Crystal & Symmetry & System & Functional & Remark & Result \\
\hline
NaInO$_{2}$ & I$\bar{4}$2d & - & PBEsol & doubtful: it relaxed to a cell whose proportions differ from the given one's by over 8% & min. optical phonon freq. at Γ (imag. as negative) 143.3 cm^-1; average ε$_{∞}$ 3.800; n$_{avg}$ (long-wavelength limit, mean over directions) 1.949 \\
Cu$_{2}$ZrP$_{2}$ & P$\bar{3}$m1 & ε_[0001] = +1.5%, uniaxial & HSE06 & - & min. optical phonon freq. at Γ (imag. as negative) 111.1 cm^-1 \\